Computed values

According to r2SCAN+U, InWO2 (C2/m) has a mean phonon frequency of 267 cm-1, a Debye temperature of the mean phonon frequency of 513 K, a widest phonon gap of 46 cm-1, a zero point energy of 49.7 meV/atom and an isochoric specific heat at 298 K of 0.254 J/(g K). At the DFT (r2SCAN) level, Al2(HPO3)3 (P63/m) shows a mean phonon frequency (Al) of 418 cm-1, a mean phonon frequency (H) of 1471 cm-1, a mean phonon frequency (P) of 610 cm-1 and a mean phonon frequency (O) of 533 cm-1. At the r2SCAN+rVV10 level, Li2CeBr6 (P-31m) shows a mean phonon frequency (Li) of 213 cm-1, a mean phonon frequency (Ce) of 130 cm-1 and a mean phonon frequency (Br) of 96 cm-1. According to DFT (r2SCAN), half-Heusler NiZnSb has a mean phonon frequency (Ni) of 180 cm-1, a mean phonon frequency (Zn) of 130 cm-1 and a mean phonon frequency (Sb) of 133 cm-1. At the DFT (r2SCAN) level, Cs2B6H6 (Fm-3m) shows a mean phonon frequency (Cs) of 54 cm-1, a mean phonon frequency (B) of 667 cm-1 and a mean phonon frequency (H) of 1287 cm-1. According to DFT (r2SCAN), Yb2O2(CN2) (P-3m1) has a mean phonon frequency (Yb) of 139 cm-1, a mean phonon frequency (C) of 853 cm-1, a mean phonon frequency (O) of 451 cm-1 and a mean phonon frequency (N) of 557 cm-1. At the DFT (r2SCAN) level, MnCrVS4 (Cm) shows a mean phonon frequency (Mn) of 178 cm-1, a mean phonon frequency (Cr) of 219 cm-1, a mean phonon frequency (V) of 198 cm-1 and a mean phonon frequency (S) of 260 cm-1. According to DFT (r2SCAN), BaSrTi2N4 (P4mm) has a mean phonon frequency (Ba) of 108 cm-1, a mean phonon frequency (Sr) of 115 cm-1, a mean phonon frequency (Ti) of 334 cm-1 and a mean phonon frequency (N) of 450 cm-1. At the r2SCAN+rVV10 level, CaIn2SnTe4 (P2/m) shows a mean phonon frequency (Ca) of 160 cm-1, a mean phonon frequency (In) of 74 cm-1, a mean phonon frequency (Sn) of 72 cm-1 and a mean phonon frequency (Te) of 81 cm-1. According to r2SCAN+rVV10, GaPSe4 (I-4) has a mean phonon frequency (Ga) of 173 cm-1, a mean phonon frequency (P) of 371 cm-1 and a mean phonon frequency (Se) of 141 cm-1. According to r2SCAN+U+rVV10, Ge2WF8 (P-1) has a mean phonon frequency (Ge) of 152 cm-1, a mean phonon frequency (W) of 166 cm-1 and a mean phonon frequency (F) of 289 cm-1. According to DFT (r2SCAN), PbHoCuSe3 (Pnma) has a mean phonon frequency (Pb) of 46 cm-1, a mean phonon frequency (Ho) of 99 cm-1, a mean phonon frequency (Cu) of 112 cm-1 and a mean phonon frequency (Se) of 135 cm-1.